r²SCAN gives interstitial H at the (011) twin boundary in MnP-type NiSi (most stable interstitial site, one solute atom per 0.66 nm²) (remark: not checked against measurements) a segregation energy from an interstitial site in bulk NiSi (negative if bound) of -0.12 eV.